Calculated properties

Within DFT-r2SCAN, GaRuNiCr (space group F-43m) is found to have a mean Bader charge (Cr) of 0.84 e, a mean Bader charge (Ni) of -0.32 e, a mean Bader charge (Ru) of -0.85 e and a mean Bader charge (Ga) of 0.33 e.
Within DFT-r2SCAN, CaLaPd2 (space group P4/mmm) is found to have a mean Bader charge (Ca) of 1.35 e, a mean Bader charge (La) of 1.38 e and a mean Bader charge (Pd) of -1.37 e.
AlFe6Zr5 (space group Immm) was studied in DFT-r2SCAN, where its mean Bader charge (Zr) equals 1.22 e, its mean Bader charge (Fe) equals -1.08 e and its mean Bader charge (Al) equals 0.40 e.
SnBa2Sb2 (space group Cmc21) was studied in r²SCAN+rVV10, where its mean Bader charge (Ba) equals 1.28 e, its mean Bader charge (Sn) equals -0.07 e and its mean Bader charge (Sb) equals -1.25 e.
Within DFT-r2SCAN, Fe2CrV6 (space group P-3m1) is found to have a mean Bader charge (V) of 0.34 e, a mean Bader charge (Cr) of -0.62 e and a mean Bader charge (Fe) of -0.71 e.
Ag2V3PoS6 (space group P-62m) was studied in DFT-r2SCAN, where its mean Bader charge (Ag) equals 0.30 e, its mean Bader charge (V) equals 1.46 e, its mean Bader charge (Po) equals 0.27 e and its mean Bader charge (S) equals -0.87 e.
ThSrS3 (space group Pnma) was studied in r²SCAN+rVV10, where its mean Bader charge (Sr) equals 1.54 e, its mean Bader charge (Th) equals 2.36 e and its mean Bader charge (S) equals -1.30 e.
Within DFT-r2SCAN, Al4Au3Ca2Si2 (space group Cmmm) is found to have a mean Bader charge (Ca) of 1.42 e, a mean Bader charge (Au) of -3.00 e, a mean Bader charge (Al) of 1.79 e and a mean Bader charge (Si) of -0.49 e.